Calculated properties

We ran harmonic transition-state theory on rev-vdW-DF2 on conversion of the ring species cyclo[CCCH₂CH₂CHCHCHCH₂]* to cyclo[CCCH₂CHCHCHCHCH₂]* with release of H* onto Al/Ir-terminated IrAl(110) (remark: this method missed its lab check on barriers) and found that its base-10 logarithm of the forward reaction rate constant in s⁻¹ at 200 °C is 6.0, its base-10 logarithm of the forward reaction rate constant in s⁻¹ at 300 °C is 7.3, its base-10 logarithm of the forward reaction rate constant in s⁻¹ at 400 °C is 8.2 and its log10(k_rev/s⁻¹) at 300 °C, per site at unit coverages is 1.3.

When Mg/Hf co-substituted wurtzite AlN with cation-site fractions of 16.7% Mg and 16.7% Hf (0 GPa, one Al₃₂Mg₈Hf₈N₄₈ quasirandom supercell, lowest of the unconstrained ferroelectric switching paths found, 48 formula units) is calculated with HSE06 on r2SCAN+rVV10 geometries, the calculated energy gap (at the transition state) is 3.2 eV.